DFT results

Task: estimate the RPBE+D3 result for Zn2HgCdSe4 in No. 156 (P3m1 configuration, 40% heteroatomic pairs) (remark: doubtful: it includes the strain energy of another functional's geometry).
Answer: energy per atom referenced to the P3m1-ordered phase with 20% unlike pairs 0.361 meV/atom